Simulation summary

According to HSE06//r2SCAN+rVV10, the removal of one surface atom as GeI2(g) on I-exchanged Ge(111):H (one H per top Ge atom) with 7.2 H per nm² converted to I (simulation cell with a 1.25 nm² cross-section parallel to the surface) (remark: not checked against measurements; an upper bound) has a removal energy at the easiest site found, with any ligands taken from the surface of 2.92 eV. At the DFT-r2SCAN level, the O-site F dopant in amorphous InGaZnO (In/Ga/Zn = 2/1/3) (at the oxygen site bound to zinc at 1.98 and 2.08 Å and to indium at 2.17 and 2.22 Å prior to defect formation) (remark: a learned potential made the glass; not checked against measurements; one site in one model; in a larger cell the conduction band may take its electrons) shows a trap depth Ec − Et (-/+) of -1.27 eV. According to ωB97X-D3(BJ), the gas-phase reaction HfCl4 + SiH(OSiH3)3 → Hf(Si(OSiH3)3)Cl3 + HCl (second reactant: a molecular model of a hydride; surface modeled: silica) has a reacting Hf-Cl bond length in reactant 1 of 2.31 Å, a Mayer bond order in reactant 1 of the Hf–Cl bond involved in the reaction of 1.17, a Hirshfeld atomic charge on hafnium in reactant 1 of 0.66 e, a reacting H-Si bond distance in reactant 2 of 1.47 Å and a Mayer bond order in reactant 2 of the H–Si bond involved in the reaction of 0.97. At the r2SCAN-D4//ωB97X-D3(BJ) level, the gas-phase electron-impact dissociative ionization LaBr2(NH2) + e⁻ → NH2⁺ + LaBr2 + 2e⁻ (remark: not checked against measurements) shows a 0 K thermochemical limit for the reaction of 15.13 eV. According to optB88-vdW//rev-vdW-DF2, Al-terminated θ-CuAl2(001) with an adlayer of P atoms (1.46 nm² of surface per periodic cell) (remark: not checked against measurements; the surface itself rearranges) has an E_form per adsorbate (mean, 5.5 nm⁻², reference states PH3(g), H2(g)) of -1.61 eV, an E_form per adsorbate (mean, 6.2 nm⁻², reference states PH3(g), H2(g)) of -1.47 eV, an E_form per adsorbate (mean, 6.8 nm⁻², reference states PH3(g), H2(g)) of -1.35 eV and an E_form per adsorbate (mean, 8.2 nm⁻², reference states PH3(g), H2(g)) of -1.08 eV. At the ωB97M-V//PBE0-D3(BJ) level, the gas-phase reaction AlBr3(NH2Me) → AlBr3 + MeNH2 (remark: this method missed its lab check) shows an enthalpy of bond dissociation at 298 K of 169.4 kJ mol⁻¹, a Gibbs free energy of reaction at 298 K and 1 bar of 123 kJ mol⁻¹, a Gibbs free energy of reaction at 500 K and 1 bar of 89 kJ mol⁻¹ and a Gibbs free energy of reaction at 700 K and 1 bar of 56 kJ mol⁻¹. At the r2SCAN-D4/SMD//B3LYP-D4 level, the reaction of the OH⁻ anion with Si(NH2)3–NHCH3 (model compound for SiCN) that cleaves the Si–N linkage in water (3 additional explicit H₂O, etchant at 1 mol L⁻¹, associative reaction path) (remark: this method missed its lab check; ωB97M-V's Si-N barriers are far below those from measured etch rates) shows a ΔG‡ at 25 °C (maximum rise in G from the reactants or any prior minimum) of 70.4 kJ mol⁻¹ and a log₁₀(k_TST/s⁻¹) per bond (25 °C, [etchant] = 1 M) of 0.5. At the optB88-vdW//rev-vdW-DF2 level, the reaction SiClF* → SiCl* + F* on Ni-terminated δ-Ni2Si(100) (axes b < a < c) (remark: the same calculation in rev-vdW-DF2 missed its lab check) shows an Ea from the adsorbed reactant of 1.00 eV. At the PBEsol on r2SCAN+rVV10 geometries level, a free-standing (010) film of 4 cation layers cut from polar orthorhombic (Pca21) Hf0.5Zr0.5O2 (polar axis c, Hf and Zr in alternate planes, with 2 × (O replaced by 2 F) on each face per 27 Å² cell) (remark: not checked against measurements) shows a relative energy of the parent bulk polymorph, referenced to bulk monoclinic P21/c of 55.2 meV per cation. According to ωB97M-V/SMD//B3LYP-D4, the aqueous oxidation of the Si-H bond of Si(OSiH3)3-H (a cluster model of silicon's native oxide) by H2O2 with HF (3 extra waters included explicitly, relative to the preassociated etchant at 1 M, multistep oxidation path) (remark: this method missed its lab check) has a Gibbs free energy of the reactant complex relative to the separated reactants at 25 °C of 36.9 kJ mol⁻¹, a Gibbs free energy of the intermediate (adduct) relative to the separated reactants at 25 °C of 82.9 kJ mol⁻¹, a ΔG‡ of TS2 for H transfer with O–H formation, Si–H cleavage and O–O cleavage at 25 °C, measured from the separated reactants of 129.5 kJ mol⁻¹ and a relative free energy of the product complex (PC) at 25 °C, with the sum of the isolated reactants set to zero of -423.9 kJ mol⁻¹. According to r2SCAN+rVV10, one Sr atom on a perfect InSe monolayer without a substrate (relaxed adsorption geometry) has a Sr Bader charge of 1.47 e and a shortest Sr–Se distance d_min of 2.93 Å. At the PBE0-D3(BJ)//ωB97X-D3(BJ) level, the gas-phase oxidative addition Co(CH2CHCH2)(CO)2 + SiH2Cl2 → Co(CH2CHCH2)(SiH2Cl)Cl(CO)2 (remark: the same calculation in ωB97M-V missed its lab check on transition metals' reaction enthalpies; a species has a lower, rearranged form) shows an enthalpy of reaction at 298 K of 17.4 kJ mol⁻¹. At the HSE06 ΔSCF on r2SCAN+rVV10 geometries level, a Cl atom (in Cl2H2NZr; bonded to Zr; accepting an H bond from N; Cl-Zr 2.56 Å) of the adsorbed product of the step N-ZrCl3* + NH3 → N-ZrCl2(NH2)* + HCl (earlier: ZrCl4 binds at N-H and loses Cl as HCl) on β-Si3N4(0001) slab terminated by 6.0 NH2 and 6.0 NH per square nanometer of surface (at a coverage of 0.67/nm²) (remark: not checked against measurements; the product may have lower forms) shows a chemical shift ΔEb of the chlorine 2p3/2 binding energy relative to chlorine bonded to zirconium in ZrCl4 vapour of -4.42 eV. According to HSE06+rVV10 on r2SCAN+rVV10 geometries, one In atom on a free-standing GaSe monolayer missing one Se atom from its upper face (at its adsorption site for approach from above, sheet supercell of 63 atoms) has an ε_HOMO relative to E_vac on the atom's side of -5.04 eV and an absolute LUMO level on the vacuum scale, atom side of -4.11 eV. According to ωB97M-V//ωB97X-D3(BJ), gaseous Sn(iPr)(NMe2) (name: (dimethylamido)(isopropyl)tin) has a Sn 5p AO contribution to the excess-electron MO (optimized anion) of 90 %, a N 2p AO contribution to the excess-electron MO (optimized anion) of 5 % and an excess-electron orbital RMS radius (optimised anion) of 2.3 Å. At the r2SCAN with semicore states level, an In atom (bonded to 6 O at 2.10 to 2.34 Å) in non-crystalline In–Ga–Zn oxide with [In]:[Ga]:[Zn] = 3:1:1 (quenched structure 4, no defects) (remark: such values missed their lab check, which had only other elements; a learned potential made the glass) shows a ¹¹⁵In quadrupolar coupling constant C_Q of -209 MHz. According to transition-state theory on r2SCAN+rVV10, the reaction O-H* + HfCp2Me2 → O-Hf(C5H5)2Me* + CH4 (HfCp2Me2 = bis(cyclopentadienyl)dimethylhafnium) at a full inhibitor layer of bis(dimethylamino)dimethylsilane (bound by SiMe2(NMe2)2 + H* → SiC4H12N* + C2H7N; 2.1 per nm²), less one molecule per cell, on amorphous SiO2 with 4.1 OH per nm² (1.45 nm² cell, gas at 10 Pa) (remark: not checked against measurements; one patch of a glass that a learned potential made; the reference layer relaxed to a lower form; the slab has a lower form; with estimated vibrations) has a common logarithm of the net per-site reaction rate in s⁻¹ at 150 °C, competition from other reactions ignored of -2.1, a common logarithm of the net per-site reaction rate in s⁻¹ at 250 °C, competition from other reactions ignored of -2.0 and a common logarithm of the net per-site reaction rate in s⁻¹ at 350 °C, competition from other reactions ignored of -1.9. At the B3LYP-D4/C-PCM level, the aqueous cleavage of the Si-Si bond of SiH3-SiH3 (a cluster model of silicon) by acid hydrolysis with H3O⁺ (3 further explicit waters, etchant at 1 mol/L, direct path with no adduct) (remark: this method missed its lab check; probably too high, as the hydronium must stay beside the bond) shows a ΔG(lower → upper point) at T = 25 °C using the barrier-determining pair from ωB97M-V of 185.0 kJ mol⁻¹. According to ωB97M-V/SMD//B3LYP-D4 with no outer waters, the aqueous complexation reaction [Fe(H2O)6]³⁺ + NO3⁻ = [Fe(NO3)(H2O)5]²⁺ + H2O (ligand, in any protonation state: nitrate) (remark: this method missed its lab check; the method's mean absolute error on like measurements is 8.1 log units) has a log stability constant (log₁₀ K) at 25 °C of 4.6 and a standard Gibbs free energy of reaction at 25 °C of -26.5 kJ mol⁻¹. At the DFT-r2SCAN level, Y on Si's site in diamond cubic Si (Fd-3m) (net spin 1 μB at charge 0 and 0 μB at charge -1) (remark: such values missed their lab check) shows a PL FWHM (0 K, electron capture, initial charge 0) of 0.09 eV and a FWHM at 0 K of the luminescence from hole capture by a centre of charge -1 of 0.06 eV. According to HSE06 (partly with r2SCAN force constants) + T-matrix and Boltzmann transport, the point defect Ta_i in 3C-SiC (F-43m, No. 216) (q = +3, without phonon-carrier scattering) (remark: the same calculation in r2SCAN missed its lab check on dopants that give free carriers; the defect's scattering is probably a little low; may not be converged in the phonon mesh; from a small supercell, whose images affect the defect strongly; rough, as a distortion around the defect is nearly unstable) has a 300 K lattice thermal conductivity at a defect density of 1E17 cm-3 of 534 W m-1 K-1, a κ_lat(300 K) at a defect concentration of 1×10¹⁸ cm⁻³ of 485 W m-1 K-1, a lattice thermal conductivity at room temperature for a defect concentration of 1 × 10¹⁹ cm⁻³ of 319 W m-1 K-1 and a phononic thermal conductivity at room temperature with 1 × 10²⁰ defects per cubic centimeter of 113 W m-1 K-1. At the B3LYP-D4/C-PCM level, the second transition state in the aqueous oxidation of the Si-H bond of Si(GeH3)2(SiH3)-H (a cluster model of SiGe) by HO2⁻ (3 further explicit waters, etchant at 1 mol/L, multistep oxidation; at this point: H-O forms, Si-H breaks and O-O breaks) shows a d(Si–H) for the bond to the leaving group of 1.582 Å and an absolute value of the imaginary frequency of 677 cm-1. According to LAK, skutterudite Os4LaAs12 (crystal structure from r2SCAN) has a resistivity–mean free path product, constant-λ approximation of 32.8 ×10⁻¹⁶ Ω m². At the r2SCAN+rVV10 level, 6-atom tungsten cluster on an unsupported MoS2 monolayer with one out of 16 upper-layer S atoms missing (most favorable adsorption geometry found, cluster unreacted with the surface) (remark: this method missed its lab check; each separated part has a vacancy of its own; the program warned about an electronic state) shows an Eb/n relative to isolated adatoms (positive = attractive) of 0.79 eV. At the PBE0-D3(BJ) level, the gas-phase reaction TaHF4 → TaHF3 + F shows an enthalpy of bond dissociation at 298 K of 572.3 kJ mol⁻¹ and a reaction entropy at 298 K and 1 bar of 152 J/(mol K). At the rev-vdW-DF2//r2SCAN+rVV10 level, the reaction [C4H4N]* + HfCp(NMe2)3 → NMe2* + [C4H4N]Hf(C5H5)(NMe2)2* (HfCp(NMe2)3 = (cyclopentadienyl)tris(dimethylamido)hafnium) at a full inhibitor layer of pyrrole (bound by pyrrole → C4H4N* + ½ H2; 4.0 per nm²) on bare (111) face of copper (cell footprint 1.48 nm²) (remark: not checked against measurements; a surface atom is drawn up, over an unknown barrier) shows an energy of the adsorbed products relative to the separated reactants of 0.15 eV. According to LAK on r2SCAN geometries, an O atom (neighbours In at 2.11 Å (which has 5 O), In at 2.17 Å (4 O), In at 2.18 Å (6 O), In at 2.29 Å (6 O); 3.33 Å from the defect) at an O vacancy (charge +1; the missing O was bonded to 2 In and 1 Ga; nearest metals In at 1.8 Å, In at 2.1 Å, Ga at 2.6 Å, Ga at 3.2 Å and Ga at 3.4 Å) in amorphous In-Ga oxide (In:Ga = 2:1) (remark: a learned potential made the glass; this form is never the stable one in HSE06) has a spin-up minus spin-down s-electron count in the atomic PAW sphere of 0.004 electrons and a p-orbital spin population in the atom's PAW sphere of 0.042 electrons. At the r2SCAN+rVV10 level, one K atom on free-standing monolayer 1H-WS2 with O in place of one S of the upper face (where it lands from above) shows a K Bader charge of 0.92 e, a shortest K–O distance d_min of 2.49 Å and a shortest K–W distance d_min of 3.81 Å. According to HSE06-D3//r2SCAN+rVV10, H2O2 on a hydroxylated hexagonal La2O3(0001) slab with 10.0 surface OH per nm² (adsorbed without dissociation, 0.83/nm²) (remark: not checked against measurements; one of several forms of this termination; the surface is metastable, as it has a lower form) has an E_ads (negative for stable adsorption) of -1.16 eV. At the ωB97M-V//PBE0-D3(BJ) level, the gas-phase reaction WH6 + NH3 → WH5(NH2) + H2 (remark: not checked against measurements; the reactants first form a complex; the barrier from the reactants' complex may be much higher) shows a HTS − ΣH(separated reactants) at 298 K, one step of -4.4 kJ mol⁻¹, a single-step activation free energy from separated reactants at 298 K and 1 bar of 37 kJ mol⁻¹, a single-step activation free energy from separated reactants at 500 K and 1 bar of 65 kJ mol⁻¹ and a single-step activation free energy from separated reactants at 700 K and 1 bar of 92 kJ mol⁻¹. At the DFT-r2SCAN level, an O atom (bonded to 1 In and 2 Ga; 3.47 Å from the defect) at interstitial H (charge -1; as H on metal; nearest metals In at 1.8 Å, Ga at 1.9 Å, Ga at 3.2 Å, In at 3.3 Å and Ga at 3.7 Å) in amorphous In-Ga-O with In:Ga = 1:2 (remark: such values missed their lab check; a learned potential made the glass; usually not the lowest form at this charge) shows a ¹⁷O C_Q of 6.51 MHz and a quadrupolar asymmetry parameter ηQ of 0.43. At the LC-ωPBE-D3(BJ)/SMD//B3LYP-D4 level, the reaction of the H2F3⁻ anion with Si(OSiH3)3–OH (model compound for SiO2) that cleaves the Si–O linkage in water (explicit solvation by 3 further H2O, 1 mol dm⁻³ etchant, associative mechanism as an alternative to the lowest route found) (remark: this method missed its lab check) shows a ΔG‡ at 25 °C (maximum rise in G from the reactants or any prior minimum) of 60.2 kJ mol⁻¹.